Simulation summary

r2SCAN run on interstitial oxygen at an asymmetric 86° grain boundary in hexagonal close-packed ruthenium, boundary planes (8 -9 1 5)/(4 -3 -1 -15), rank 2 among 143 sites, lowest MLIP energy first, solute density 0.97 nm⁻² (remark: not checked against measurements) finished: segregation energy from its most stable site in bulk Ru (negative if bound) = -2.11 eV